Within rev-vdW-DF2//r2SCAN+rVV10, the reaction C(CH3)3* → H* + CH2C(CH3)2(g) (β-hydride elimination; the group's β H atom goes to the As atom that bore the alkyl) at two atoms of one trimer (As-C(CH3)3 and bare As) on otherwise clean GaAs(111)B-2×2 (1.66 nm² cell) (remark: not checked against measurements; other bonds change too) is found to have a reaction barrier referenced to the starting point of the path of 1.22 eV and a ΔE‡_rev (adsorbed products) of 0.45 eV. Within RPBE//r2SCAN+rVV10, the etch step *RuO3 + *O → RuO4(g) (the Ru is an adatom, and takes O from the terrace) on Ru(0001) with 1.0 O/nm² on the terrace (1.01 nm^2 surface supercell) (remark: not checked against measurements; a higher saddle may lie on the way; the saddle may be that of another motion) is found to have an activation barrier of 1.19 eV. The etch step (*N)2SiF2 + HF(g) + NH3(g) → (*N)SiF3 + *NH + NH3(g) (HF breaking the Si-N back bond, with NH3 as the proton's relay; once the site has reacted with 1 HF) on amorphous Si$_3$N$_4$ substrate covered with NH$_2$ at 4.3 per nm² and NH at 4.3 per nm² (at the Si atom initially bonded to two F (1.59, 1.61 Å) and two N (1.73, 1.75 Å), 1.75 Å bond cleaved, 1.16 nm² surface cell) was studied in RPBE//r2SCAN+rVV10 (remark: r2SCAN+rVV10 missed its lab check on barriers; a lower path may exist; a proton is already shared or passed in the adsorbed state; its edge-sharing tetrahedra may be unusually reactive; one patch of a glass that a learned potential made; one site of one small amorphous model; the surface is metastable, as it has a lower form), where its ΔE‡ relative to the adsorbed reactants equals 1.56 eV. The reaction O-H* + SiH2Cl2 → O-SiH2Cl* + HCl (first ligand exchange) on non-crystalline InGaZnO$_4$ bearing 6.9 surface OH groups per nm² (slab area 1.16 nm² per cell) was studied in RPBE//r2SCAN+rVV10 (remark: r2SCAN+rVV10 missed its lab check on barriers; a higher saddle may lie on the way; one patch of a glass that a learned potential made), where its barrier height ΔE‡ referenced to the adsorbed reactant state equals 0.05 eV, its relative energy of the TS (separated reactants = 0) equals 0.32 eV, its ΔE‡_rev (adsorbed products → TS) equals 0.48 eV and its overall energy barrier including desorption (largest rise from any state to a subsequent one) equals 0.32 eV. Within r2SCAN+rVV10, the reaction Si-O + CH3OH → Si-OCH3 + H-O of one molecule with one Si-O bond in Si$_{30}$C$_{10}$O$_{55}$H$_{30}$ supercell representing OSG (SiCOH) with 1 terminal methyl per 3 Si (reaction at the bond whose TS lies lowest of those examined) (remark: barely checked against measurements; the glass is a bond-switching model; probably about 0.2 eV too low, to judge by coupled cluster on molecules) is found to have an energy barrier relative to the most stable pre-reaction complex at the bond of 0.85 eV. The etch step (*Ge)SiH3 + HCl(g) → *GeH + SiH3Cl(g) (HCl breaking the last Si-Ge back bond) on Ge(111), with one H on each top Ge atom (1.25 nm² cell) was studied in HSE06-D3(BJ)//r2SCAN+rVV10 (remark: r2SCAN+rVV10 missed its lab check on barriers), where its ΔE‡ relative to the adsorbed reactants equals 1.43 eV, its relative TS energy (separated reactants = 0) equals 1.22 eV, its ΔE‡_rev (adsorbed products → TS) equals 1.83 eV and its overall energy barrier (largest increase from any state to a subsequent one, including desorption) equals 1.43 eV. Within r2SCAN+rVV10, the reaction O-Co(iPr-amd)* + H2 → O-CoH* + HiPr-amd (co-reactant's ligand exchange; following O-H* + Co(iPr-amd)2 → O-Co(iPr-amd)* + HiPr-amd; the grafted Co is bonded to one O and one OH of the surface; iPr-amd = N,N'-diisopropylacetamidinato) on α-cristobalite SiO$_2$(101) with 4.9 single Si-OH groups per nm² (periodic surface cell, 1.63 nm²) (remark: this method missed its lab check on barriers; the reference surface isn't in its lowest form; the reference surface relaxed to a lower form) is found to have a forward reaction barrier from the adsorbed state of 0.46 eV, a saddle-point energy relative to the separated reactants of 0.41 eV, a ΔE‡_rev (adsorbed products) of 0.59 eV and an overall energy barrier including desorption (largest rise from any state to a later one) of 1.86 eV. The ligand transfer F* + SiCl4 → Cl* + SiFCl3, which hands Cl to a top Zr atom (originally bonded to 6 F; already with 1 Cl in place of as many F) on (100) crystal plane of beta-phase ZrF$_4$, as a surface (1.54 nm^2 surface supercell) was studied in ωB97M-V//r2SCAN+rVV10 (remark: r2SCAN+rVV10 missed its lab check on barriers), where its intrinsic barrier from the adsorbed state equals 0.88 eV, its transition-state energy vs. reactants at infinite separation equals 0.30 eV, its barrier for the reverse step, starting from the adsorbed products equals 0.83 eV and its overall barrier including desorption (largest rise from any state to a later one) equals 0.88 eV. The ligand transfer F* + Si(CH3)3(NMe2) → NMe2* + SiF(CH3)3, which hands NMe2 to a top Al atom (originally bonded to 5 F) on α-AlF$_3$(01$\bar{1}$2) (CN = 5 site) (1.92 nm^2 surface supercell) was studied in rev-vdW-DF2//r2SCAN+rVV10 (remark: r2SCAN+rVV10 missed its lab check on barriers), where its intrinsic barrier from the adsorbed state equals 1.37 eV, its transition-state energy vs. reactants at infinite separation equals 0.17 eV and its barrier for the reverse step, starting from the adsorbed products equals 0.52 eV. The ligand transfer F* + Si(CH3)4 → CH3* + SiF(CH3)3, which hands CH3 to a top Hf atom (originally bonded to 6 F) on ($\bar{1}$11)-oriented HfF$_4$ surface (1.78 nm^2 surface supercell) was studied in ωB97M-V//r2SCAN+rVV10 (remark: r2SCAN+rVV10 missed its lab check on barriers), where its intrinsic barrier from the adsorbed state equals 1.33 eV, its transition-state energy vs. reactants at infinite separation equals 0.87 eV, its barrier for the reverse step, starting from the adsorbed products equals 0.87 eV and its overall barrier including desorption (largest rise from any state to a later one) equals 1.33 eV. The reaction SiH4 → SiH3* + H* (dissociative adsorption) on Re(0001) surface, no adsorbates or surface termination groups (periodic surface cell, 1.05 nm²) was studied in rev-vdW-DF2//r2SCAN+rVV10 (remark: r2SCAN+rVV10 missed its lab check on barriers), where its forward reaction barrier from the adsorbed state equals 0.05 eV, its saddle-point energy relative to the separated reactants equals -2.54 eV and its activation energy of the reverse reaction equals 0.28 eV. Within HSE06-D3(BJ)//r2SCAN+rVV10, the reaction O-H* + SnCl4 → O-SnCl3* + HCl (first ligand exchange) on hydroxylated monoclinic HfO2(-111), with 2.3 terminal OH and 2.3 bridging OH per nm² (1.31 nm² cell) (remark: r2SCAN+rVV10 missed its lab check on barriers; a lower path may exist) is found to have a barrier height ΔE‡ referenced to the adsorbed reactant state of 1.17 eV, a relative energy of the TS (separated reactants = 0) of -1.00 eV, a backward barrier from an intermediate of 1.44 eV and an overall energy barrier including desorption (largest rise from any state to a subsequent one) of 1.48 eV. The reaction Si-O + HF → Si-F + H-O of one molecule with one Si-O bond in CaMgSi$_2$O$_6$ in the amorphous state (one site chosen for a low-lying TS, bond length 1.6 Å, attacked Si neighbors: 4 O, leaving O neighbors: 1 Si + 2 Ca, angles to the bond: 94°, 134°) was studied in PBE0-D3(BJ) on r2SCAN+rVV10 geometries (remark: barely checked against measurements; a learned potential made the glass; other bonds change too; probably about 0.2 eV too low, to judge by coupled cluster on molecules; the search is unsure in glasses with a metal; includes the molecule's move from another atom, where it may react more easily; the attacked bond doesn't fully break), where its energy barrier relative to the most stable pre-reaction complex at the bond equals 0.62 eV. The reaction S-S + H2 → S-H + H-S of one molecule with one S-S bond in amorphous GeS2 (at the bond with the lowest transition state found) was studied in rev-vdW-DF2 on r2SCAN+rVV10 geometries (remark: barely checked against measurements; a learned potential made the glass; probably about 0.2 eV too low, to judge by coupled cluster on molecules), where its energy barrier relative to the most stable pre-reaction complex at the bond equals 1.99 eV. Within RPBE//r2SCAN+rVV10, the reaction TaCl5 → TaCl4* + Cl* (dissociative adsorption) on bare Pt(111) (1.07 nm² cell) (remark: r2SCAN+rVV10 missed its lab check on barriers; its electronic state is in doubt) is found to have a forward reaction barrier from the adsorbed state of 0.04 eV, a saddle-point energy relative to the separated reactants of 0.50 eV, an activation energy of the reverse reaction of 0.42 eV and an overall reaction barrier, maximum energy rise from any state to a subsequent state of 0.50 eV. The reaction SiH(NMe2)3 → SiH(NMe2)2* + NMe2* (dissociative adsorption) on bare Si(100)-p(2×2) with buckled dimers (slab area 1.18 nm² per cell) was studied in r2SCAN+rVV10 (remark: this method missed its lab check on barriers), where its barrier height ΔE‡ referenced to the adsorbed reactant state equals 0.57 eV and its relative energy of the TS (separated reactants = 0) equals -1.61 eV. The reaction H2(g) + Cl* → H* + HCl(g) (exchange with a surface group; the molecule's H atom bonds to the surface group's Cl atom, and the rest of the molecule stays on the surface) at a surface Ga atom on otherwise clean GaP(001)(2×4) terminated by heterodimers (hydrogen attached to an adjacent phosphorus atom, in-plane cell area 2.36 nm²) was studied in r2SCAN+rVV10 (remark: not checked against measurements), where its barrier height ΔE‡ referenced to the adsorbed reactant state equals 1.16 eV, its relative energy of the TS (separated reactants = 0) equals 1.11 eV and its backward barrier from an intermediate equals 0.35 eV. Within RPBE//r2SCAN+rVV10, the reaction SiH2* → SiH* + H* (decomposition of an adsorbed fragment; the group's H moves to a surface Ge atom that is bonded to its site) bridging neighbouring atoms of two dimers in one row (Ge and Sn) on otherwise clean Ge(001)-2×1 (2.56 nm² cell) (remark: r2SCAN+rVV10 missed its lab check on barriers; the surface rearranged as it relaxed) is found to have an activation barrier, largest rise from a minimum to a saddle of 0.87 eV. Within r2SCAN+rVV10, the reaction O-GaEt2* + N2O → O-GaEt(OEt)* + N2 (oxidant's insertion; following O-H* + GaEt3 → O-GaEt2* + C2H6; the grafted Ga is bonded to one O and one OH of the surface) on hydroxylated (010) surface of β-Ga$_2$O$_3$ with terminal and bridging OH densities of 5.8 and 5.8 nm⁻², respectively (periodic surface cell, 1.37 nm²) (remark: not checked against measurements) is found to have a forward reaction barrier from the adsorbed state of 2.07 eV, a saddle-point energy relative to the separated reactants of 1.64 eV, a ΔE‡_rev (adsorbed products) of 5.07 eV and an overall energy barrier including desorption (largest rise from any state to a later one) of 2.07 eV. The etch step *Ta + *OH + HI(g) → *Ta-I + H2O(g) (HI turning OH into H2O) on noncrystalline Ta$_2$O$_5$ surface with 4.7 OH per 100 Å² (r(Ta–O) 1.86, 1.90, 1.93, 1.97, 2.16 and 2.17 Å in the initial state, 1.27 nm² cell) was studied in rev-vdW-DF2//r2SCAN+rVV10 (remark: not checked against measurements; a higher saddle may lie on the way; one patch of a glass that a learned potential made; the saddle covers only a later part of the step; the surface is metastable, as it has a lower form), where its kinetic barrier from the starting point of the reaction pathway equals 0.40 eV and its relative TS energy (separated reactants = 0) equals -0.34 eV. Within rev-vdW-DF2//r2SCAN+rVV10, the reaction O-H* + SnH4 → O-SnH3* + H2 (first ligand exchange) on hydroxylated rutile SnO$_2$(110) with 4.7 terminal OH and 4.7 μ-OH per nm² (periodic surface cell, 1.29 nm²) (remark: r2SCAN+rVV10 missed its lab check on barriers; sensitive to the slab's thickness) is found to have a forward reaction barrier from the adsorbed state of 1.01 eV, a saddle-point energy relative to the separated reactants of 0.76 eV, a ΔE‡_rev (adsorbed products) of 1.03 eV and an overall energy barrier including desorption (largest rise from any state to a later one) of 1.01 eV. Within HSE06-D3(BJ)//r2SCAN+rVV10, the reaction CH3* + H* → CH4(g) (recombinative desorption) at an adatom and the nearest rest atom (N-CH3 and In-H) on otherwise hydrogen-terminated InN(0001) 2×2 surface with nitrogen adatoms (periodic surface cell, 1.30 nm²) (remark: r2SCAN+rVV10 missed its lab check on barriers; a lower path may exist) is found to have an activation barrier of 4.28 eV and a ΔE‡_rev (adsorbed products) of 2.83 eV. The ligand transfer F* + NbCl5 → Cl* + NbFCl4, which hands Cl to a top Ga atom (originally bonded to 5 F) on 5-fold site on the GaF$_3$(01$\bar{1}$2) surface (2.01 nm^2 surface supercell) was studied in ωB97M-V//r2SCAN+rVV10 (remark: r2SCAN+rVV10 missed its lab check on barriers; a lower path may exist; no saddle was found; the ligand ends on another atom), where its intrinsic barrier from the adsorbed state equals 1.26 eV. Within PBE0-D3(BJ) on r2SCAN+rVV10 geometries, the reaction Si-O + NH3 → Si-NH2 + H-O of one molecule with one Si-O bond in ZrSiO$_4$ in the amorphous state (one site chosen for a low-lying TS, bond length 1.64 Å, attacked Si neighbors: 4 O, leaving O neighbors: 1 Si + 2 Zr, angles to the bond: 100°, 137°) (remark: barely checked against measurements; a learned potential made the glass; other bonds change too; probably about 0.2 eV too low, to judge by coupled cluster on molecules; the search is unsure in glasses with a metal; includes the molecule's move from another atom, where it may react more easily) is found to have an energy barrier relative to the most stable pre-reaction complex at the bond of 1.25 eV.